According to transition-state theory with Eckart tunneling on ωB97M-V//ωB97X-D3(BJ), the gas-phase oxidative addition CuCl + CH4 → CuH(CH3)Cl (remark: this method missed its lab check on rates; needs a change of spin, so may be far slower; may be far slower at low pressure; a path in another spin may be far faster) has a log_10(reactive collisions/total collisions) at 100 °C for the triplet path in the high-P limit of -50.9, a log_10(reactive collisions/total collisions) at 200 °C for the triplet path in the high-P limit of -40.5, a log_10(reactive collisions/total collisions) at 300 °C for the triplet path in the high-P limit of -33.6 and a log_10(reactive collisions/total collisions) at 400 °C for the triplet path in the high-P limit of -28.7.
According to transition-state theory with Eckart tunneling on ωB97M-V//ωB97X-D3(BJ), the gas-phase reaction Hf(CH3O)3Cp + Si(OH)2(OSiH3)2 → Hf(OSi(OH)(OSiH3)2)(CH3O)3 + CpH (second reactant: a molecular model of a geminal silanol; surface modeled: silica) (remark: not checked against measurements) has a log10(k_∞/k_coll) at 100 °C of -11.4, a log10(k_∞/k_coll) at 200 °C of -10.9, a log10(k_∞/k_coll) at 300 °C of -10.6 and a log10(k_∞/k_coll) at 400 °C of -10.3.
According to transition-state theory on optB88-vdW//r²SCAN+rVV10, the reaction Hf(NO3)4 → HfN4O12* (with its ring open) at a full inhibitor layer of bis(dimethylamino)dimethylsilane (bound by SiMe2(NMe2)2 → SiC4H12N* + C2H6N*; 1.3 per nm²) on bare (110) face of tungsten (1.48 nm² periodic slab, gas held at 10 Pa) (remark: not checked against measurements; with estimated vibrations) has a log10 of the reactive sticking coefficient at 250 °C of 0.0.
According to transition-state theory on r²SCAN+rVV10, the reaction Ru(EtCp)2 → C14H17Ru* + H* (by C-H scission, on the surface's metal atoms; Ru(EtCp)2 = bis(ethylcyclopentadienyl)ruthenium) at a full inhibitor layer of butanethiol (bound by BuSH → C4H9S* + ½ H2; 5.6 per nm²) on clean TiN (100) facet (1.78 nm² periodic slab, gas held at 10 Pa) (remark: not checked against measurements; from a constrained structure, not a true saddle; the inhibitors move aside, over an unknown barrier; the reference layer relaxed to a lower form; with estimated vibrations) has a log10 of the reactive sticking coefficient at 250 °C of -40.5.
At the transition-state theory on rev-vdW-DF2//r²SCAN+rVV10 level, the reaction [C5H14NSi]* + TaCl5 → Cl* + [C5H14NSi]TaCl4* at a full inhibitor layer of (dimethylamino)trimethylsilane (bound by SiMe3(NMe2) → SiC5H14N* + ½ H2; 2.0 per nm²) on bare Mo(110) (1.54 nm² cell, gas at 10 Pa) (remark: not checked against measurements; an upper limit; with estimated vibrations) shows a log10 of the reactive sticking coefficient at 400 °C of 0.0.
According to transition-state theory on optB88-vdW//r²SCAN+rVV10, the reaction Mo(C6H6)2 → Mo(C6H6)* + C6H6 at a full inhibitor layer of acetic acid (bound by AcOH + OH* → C2H3O2* + H2O; 5.4 per nm²), less one molecule per cell, on amorphous Al2O3 film surface with an areal OH density of 7.2/nm² (1.11 nm² periodic slab, gas held at 10 Pa) (remark: not checked against measurements; a lower path may exist; a structure isn't fully relaxed; an unconfirmed saddle; one patch of a glass that a learned potential made; the reference layer relaxed to a lower form; the slab has a lower form; with estimated vibrations) has a log10 of the reactive sticking coefficient at 250 °C of -19.2.
At the transition-state theory on ωB97M-V//r²SCAN+rVV10 level, the reaction O-H* + SiMe3(NMe2) → O-SiMe3* + HNMe2 (SiMe3(NMe2) = (dimethylamino)trimethylsilane) on amorphous WO3 with 4.1 OH/nm² (model of the native oxide on W) (1.46 nm² periodic slab, gas held at 10 Pa) (remark: r2SCAN+rVV10 missed its lab check on sticking probabilities; a higher saddle may lie on the way; a lower path may exist; no saddle was found; one patch of a glass that a learned potential made; with estimated vibrations) shows a log10 of the reactive sticking coefficient at 250 °C of 0.0.
At the transition-state theory on rev-vdW-DF2//r²SCAN+rVV10 level, the reaction N-H* + PCl3 → N-PCl2* + HCl on amorphous Si3N4 with 4.3 NH2 and 4.3 NH per nm² (1.16 nm² cell, gas at 10 Pa) (remark: this method missed its lab check on sticking probabilities; its edge-sharing tetrahedra may be unusually reactive; one patch of a glass that a learned potential made; the slab has a lower form) shows a log10 of the reactive sticking coefficient at 250 °C of -0.3.